PBEsol on rescaled r2SCAN geometries run on an extra B atom in amorphous Ta2N, in one cell, at the most stable site, with nearby atoms Ta 2.30, Ta 2.40, Ta 2.43, Ta 2.43, Ta 2.46, Ta 2.47, Ta 2.48, Ta 2.83 Å away, without zero-point energy (remark: not checked against measurements; a most stable site has a host atom moved to another place, and a lower one may have been missed; a learned potential made the glass) finished: per-atom solution energy at the ground-state site, relative to α-rhombohedral boron = -1.31 eV
RPBE on rescaled r2SCAN geometries run on an extra N atom in amorphous TaC, in one cell, at the most stable site, with nearby atoms Ta 2.09, Ta 2.10, Ta 2.21, Ta 2.23, Ta 2.45 Å away, without zero-point energy (remark: not checked against measurements; the glass itself settled at a site, which makes this unsure; a cell of the glass isn't fully settled; a most stable site has a host atom moved to another place, and a lower one may have been missed; a learned potential made the glass) finished: incorporation energy per atom at the most stable site (N2 gas reference) = -1.73 eV
RPBE on rescaled r2SCAN geometries run on one carbon atom introduced into the amorphous W2C structure, one supercell, lowest-energy site, neighbors W 2.07, W 2.14, W 2.14, W 2.15, W 2.20, W 2.21 Å, no zero-point energy (remark: not checked against measurements; a learned potential made the glass) finished: solution energy per solute atom at the energetically preferred site, with respect to diamond = 0.17 eV
PBEsol on rescaled r2SCAN geometries run on one bromine atom introduced into the amorphous WSi2 structure, in one cell, at the most stable site, with nearby atoms W 2.55, W 2.59, Si 2.86, W 2.96 Å away, without zero-point energy (remark: not checked against measurements; a site's energy may be too low, if the glass itself settled; a most stable site has a host atom moved to another place, and a lower one may have been missed; a learned potential made the glass) finished: incorporation energy per atom at the most stable site (Br2 gas reference) = 0.82 eV
r²SCAN run on one sulfur atom introduced into the amorphous TaN structure, in one cell, at the most stable site, with nearby atoms Ta 2.49, Ta 2.56, Ta 2.56, Ta 2.57, Ta 2.58, N 2.84, N 2.86, Ta 3.13 Å away, without zero-point energy (remark: not checked against measurements; a cell of the glass isn't fully settled; a most stable site has a host atom moved to another place, and a lower one may have been missed; a learned potential made the glass) finished: dissolution energy per atom from gaseous triplet S2 at the most stable site = -1.56 eV
PBEsol on rescaled r2SCAN geometries run on an extra F atom in amorphous W2C, mean over cells, without zero-point energy (remark: not checked against measurements; the glass itself settled at a site, which makes this unsure; a most stable site has a host atom moved to another place, and a lower one may have been missed; the search's rougher settings may have chosen the wrong site or path; a learned potential made the glass) finished: incorporation energy per atom at the most stable site (F2 gas reference) = -1.77 eV
RPBE on rescaled r2SCAN geometries run on one chlorine atom introduced into the amorphous Ta50C25N25 structure, single cell, lowest-energy site, Ta neighbors at 2.49, 2.53 and 3.08 Å, no ZPE (remark: not checked against measurements; a site's energy may be too low, if the glass itself settled; a most stable site has a host atom moved to another place, and a lower one may have been missed; a learned potential made the glass) finished: incorporation energy per atom at the most stable site (Cl2 gas reference) = -0.60 eV
RPBE on rescaled r2SCAN geometries run on one carbon atom introduced into the amorphous Ta4N structure, one supercell, lowest-energy site, neighbors Ta 2.14, Ta 2.16, Ta 2.21, Ta 2.24, Ta 2.27, Ta 2.30 Å, no zero-point energy (remark: not checked against measurements; the glass itself settled at a site, which makes this unsure; a learned potential made the glass) finished: solution energy per solute atom at the energetically preferred site, with respect to diamond = -1.59 eV
r²SCAN run on an extra He atom in amorphous Ta2N, in one cell, at the most stable site, with nearby atoms Ta 2.20, N 2.23, N 2.40, N 2.49, Ta 2.78 Å away, without zero-point energy (remark: not checked against measurements; a learned potential made the glass) finished: E_sol at the most favorable site per atom, from gaseous He = 1.24 eV